r2SCAN + SOC run on YFe2Ga (Pmma, orthorhombic) finished: magnetic anisotropy energy density = 0.65 MJ/m³, E_MCA = 0.14 meV per magnetic atom, anisotropy field Ba = 2.2 T, κ (magnetic hardness) = 1.24, upper limit of the energy product = 106 kJ/m³